La2GaTe [P4/mmm] was studied in LDA, where its volume equals 30.5 Å3/atom.
Ca2PF [Pmmn, #59] (+2% biaxial strain in the (001) plane) was studied in MS1, where its volume equals 22.3 Å3/atom.